Simulation summary

gaseous BCl3(AsH3), name: (arsine)trichloroboron / G0W0@ωB97X-D3(BJ)//ωB97X-D3(BJ) (remark: not checked against measurements) / binding energy of occupied level 9 (counted from the highest, with levels of like energy grouped) 22.8 eV / binding energy of occupied level 10 (counted from the highest, with levels of like energy grouped) 24.6 eV / binding energy of occupied level 11 (counted from the highest, with levels of like energy grouped) 25.9 eV
gaseous SiOF(OH), name: fluoro(hydroxo)oxosilicon / G0W0@ωB97X-D3(BJ)//ωB97X-D3(BJ) (remark: not checked against measurements) / binding energy of occupied level 9 (counted from the highest, with levels of like energy grouped) 20.9 eV / binding energy of occupied level 10 (counted from the highest, with levels of like energy grouped) 29.2 eV / binding energy of occupied level 11 (counted from the highest, with levels of like energy grouped) 33.5 eV / binding energy of occupied level 12 (counted from the highest, with levels of like energy grouped) 38.8 eV